Simulation summary

Formula & Case & Theory & Remark & Result \\
\hline
third transition state in the aqueous cleavage of the Si-O bond of SiF3-OAl(OH)2(H2O) (a cluster model of a silicate of Al) by HF2⁻ & 3 further explicit waters, etchant at 1 mol/L, associative path; at this point: Si-F forms and 2 H transfers & ωB97M-V/SMD//B3LYP-D4 & - & Si-O Wiberg bond order (bond to the leaving group) 0.56; intrinsic atomic orbital charge on the central Si 2.06 e; intrinsic atomic orbital charge on the leaving O -0.87 e; Si-F Wiberg bond order (forming bond) 0.07 \\
first transition state in the aqueous cleavage of the Si-O bond of SiF3-OH by H3PO4 with H3O⁺ & 3 further explicit waters, etchant at 1 mol/L, its parts already together, associative path; at this point: Si-O forms & ωB97M-V/SMD//B3LYP-D4 & - & Si-O Wiberg bond order (bond to the leaving group) 0.80; intrinsic atomic orbital charge on the central Si 2.06 e; intrinsic atomic orbital charge on the leaving O -0.90 e; Si-O Wiberg bond order (forming bond) 0.24 \\
third transition state in the aqueous cleavage of the Si-O bond of Si(OH)3-OPO(OH)2 (a cluster model of phosphosilicate glass) by H2F3⁻ & 3 further explicit waters, etchant at 1 mol/L, associative path; at this point: Si-O breaks and H transfer & ωB97M-V/SMD//B3LYP-D4 & - & Si-O Wiberg bond order (bond to the leaving group) 0.08; intrinsic atomic orbital charge on the central Si 1.99 e; intrinsic atomic orbital charge on the leaving O -0.99 e \\
third transition state in the aqueous cleavage of the Si-O bond of Si(OSi(OH)3)2(OH)-OSi(OH)3 (a cluster model of SiO2) by H3PO4 & 3 further explicit waters, etchant at 1 mol/L, associative path; at this point: Si-O breaks & ωB97M-V/SMD//B3LYP-D4 & - & Si-O Wiberg bond order (bond to the leaving group) 0.23; intrinsic atomic orbital charge on the central Si 1.92 e; intrinsic atomic orbital charge on the leaving O -0.87 e \\
the first intermediate in the aqueous cleavage of the Si-O bond of Si(OH)3-OGe(OH)3 (a cluster model of SiGe's oxide) by H3PO4 with H3O⁺ & 3 further explicit waters, etchant at 1 mol/L, its parts already together, associative path; at this point: adduct & ωB97M-V/SMD//B3LYP-D4 & - & Si-O Wiberg bond order (bond to the leaving group) 0.68; intrinsic atomic orbital charge on the central Si 1.87 e; intrinsic atomic orbital charge on the leaving O -0.97 e \\
first transition state in the aqueous cleavage of the Si-O bond of Si(OSiH3)2(OH)-OH (a cluster model of SiO2) by HO2⁻ (keeping its O-O bond) & 3 further explicit waters, etchant at 1 mol/L, associative path; at this point: Si-O forms & ωB97M-V/SMD//B3LYP-D4 & - & Si-O Wiberg bond order (bond to the leaving group) 0.78; intrinsic atomic orbital charge on the central Si 1.89 e; intrinsic atomic orbital charge on the leaving O -0.92 e; Si-O Wiberg bond order (forming bond) 0.16 \\
third transition state in the aqueous cleavage of the Si-O bond of Si(OH)3-OB(OH)3⁻ (a cluster model of borosilicate glass) by HF with H3PO4 & 3 further explicit waters, etchant at 1 mol/L, its parts already together, associative path; at this point: Si-O breaks & ωB97M-V/SMD//B3LYP-D4 & - & Si-O Wiberg bond order (bond to the leaving group) 0.20; intrinsic atomic orbital charge on the central Si 1.96 e; intrinsic atomic orbital charge on the leaving O -0.75 e \\
intermediate in the aqueous cleavage of the Si-O bond of Si(C(CH3)3)(OH)2-OSiH3 (a cluster model of a low-k film or a silane's monolayer) by acid hydrolysis with H3O⁺ & 3 further explicit waters, etchant at 1 mol/L, associative path; at this point: adduct & ωB97M-V/SMD//B3LYP-D4 & - & Si-O Wiberg bond order (bond to the leaving group) 0.40; intrinsic atomic orbital charge on the central Si 1.75 e; intrinsic atomic orbital charge on the leaving O -0.83 e \\
third intermediate of the water etch of SiO$_{2}$, for hydrolytic cleavage of the Si-O bond of the cluster Si(OH)$_{2}$F-OSiH$_{3}$ in aqueous solution & 2 further explicit waters, in pure water, associative path; at this point: adduct & ωB97M-V/SMD//B3LYP-D4 & - & Si-O Wiberg bond order (bond to the leaving group) 0.38; intrinsic atomic orbital charge on the central Si 1.93 e; intrinsic atomic orbital charge on the leaving O -0.85 e \\
reaction intermediate for cleavage of the Si–O bond in SiH(GeH$_{3}$)$_{2}$-OH (SiGe cluster model) by HF in aqueous solution & 3 further explicit waters, etchant at 1 mol/L, associative path; at this point: adduct & ωB97M-V/SMD//B3LYP-D4 & - & Si-O Wiberg bond order (bond to the leaving group) 0.64; intrinsic atomic orbital charge on the central Si 1.00 e; intrinsic atomic orbital charge on the leaving O -0.84 e; Si-F Wiberg bond order (new bond) 0.38 \\
the second transition state in the aqueous cleavage of the Si-O bond of Si(OH)3-OC(O)CH3 (a cluster model of deposited SiO2) by F⁻ & 3 further explicit waters, etchant at 1 mol/L, associative path; at this point: Si-O breaks & ωB97M-V/SMD//B3LYP-D4 & - & Si-O Wiberg bond order (bond to the leaving group) 0.24; intrinsic atomic orbital charge on the central Si 1.94 e; intrinsic atomic orbital charge on the leaving O -0.67 e \\
second intermediate state on the reaction path for Si–O bond rupture by H$_{3}$PO$_{4}$ in water-solvated Si(OH)$_{3}$-OSiH$_{3}$ (cluster model for SiO$_{2}$) & 6 further explicit waters, etchant at 1 mol/L, associative path; at this point: adduct & ωB97M-V/SMD//B3LYP-D4 & a structure keeps a stray imaginary mode & Si-O Wiberg bond order (bond to the leaving group) 0.41; intrinsic atomic orbital charge on the central Si 1.87 e; intrinsic atomic orbital charge on the leaving O -0.85 e \\
third transition structure of water cleaving the Si-O bond of Si(OSiH$_{3}$)F$_{2}$-OSiH$_{3}$ (SiO$_{2}$ cluster model) in aqueous solution & 4 further explicit waters, in pure water, associative path; at this point: 2 H transfers & ωB97M-V/SMD//B3LYP-D4 & - & Si-O Wiberg bond order (bond to the leaving group) 0.44; intrinsic atomic orbital charge on the central Si 1.96 e; intrinsic atomic orbital charge on the leaving O -0.92 e \\
second intermediate of Si–O bond scission in SiF$_{3}$–OSi(OH)$_{3}$ (SiO$_{2}$ cluster model) by aqueous F⁻ & 6 further explicit waters, etchant at 1 mol/L, associative path; at this point: adduct & ωB97M-V/SMD//B3LYP-D4 & - & Si-O Wiberg bond order (bond to the leaving group) 0.55; intrinsic atomic orbital charge on the central Si 1.97 e; intrinsic atomic orbital charge on the leaving O -1.02 e \\
first-formed intermediate in the aqueous reaction of HF with the SiO$_{2}$ model cluster Si(OH)$_{2}$F-OSi(OH)$_{3}$ that cleaves the silicon–oxygen bond & 2 further explicit waters, etchant at 1 mol/L, associative path; at this point: adduct & ωB97M-V/SMD//B3LYP-D4 & - & Si-O Wiberg bond order (bond to the leaving group) 0.65; intrinsic atomic orbital charge on the central Si 1.96 e; intrinsic atomic orbital charge on the leaving O -1.02 e \\
first transition state in the aqueous cleavage of the Si-O bond of Si(OSiH3)2(OH)-OH (a cluster model of SiO2) by F⁻ with NH4⁺ & 3 further explicit waters, etchant at 1 mol/L, its parts already together, associative path; at this point: Si-F forms & ωB97M-V/SMD//B3LYP-D4 & - & Si-O Wiberg bond order (bond to the leaving group) 0.73; intrinsic atomic orbital charge on the central Si 1.89 e; intrinsic atomic orbital charge on the leaving O -0.91 e; Si-F Wiberg bond order (forming bond) 0.26 \\